- orthorhombic Si6WZr2 (space group C222): vdW-DF2 cell volume per atom 16.6 A^3/atom